Computed values

Task: estimate the HSE06 hybrid DFT result for TiZrSe3Te (P3m1, #156).
Answer: density of states within about 0.2 eV of the Fermi energy 0.231 states/eV per atom

Task: estimate the GAM result for Rb2AuI (R-3m, #166).
Answer: volume 49.8 Å3/atom

Task: estimate the rSCAN result for Co3GeAl2 (P4/mmm, #123).
Answer: theoretical bandgap energy 0.00 eV

Task: estimate the DFT (PBEsol) result for Ti5Ru (Cmmm, #65) (+1% strain applied along the [100] axis) (remark: without LO-TO splitting).
Answer: ω_max(Γ) 263 1/cm